Computed values

We ran HISS on a C dangling bond (backed by three Si, a C adatom over a second-layer C) near the interface of SiO2 on the polar faces of 4H-SiC (0.5 Å into the amorphous SiO2 from interface 1, the Si face, (0001), of 4H-SiC against SiO2, total charge 0, reaction: C• + H2 → C-H + H) (remark: one path at one site in one model; the released atom ends up bonded, not free; the same calculation in HSE06 missed its lab check) and found that its Ea (forward) is 0.64 eV, its reverse activation energy is 3.03 eV and its ΔE = E_final − E_initial is -2.39 eV.
We ran r2SCAN+rVV10 on a Si dangling bond (backed by three Si, a model of the Pb1 centre) near the interface of SiO2 on (001)-oriented Si (0.6 Å into the Si from interface 2, total charge 0, reaction: Si-H + HF → Si-F + H2) (remark: one path at one site in one model; not checked against measurements) and found that its Ea (forward) is 1.52 eV.